AgCl (silver monochloride) (I41/amd) | PBE0@PBE | calculated band gap 3.8 eV [expt.: AgCl (phase not stated): band gap = 3.3 eV (single crystal, 4.2 K, indirect)]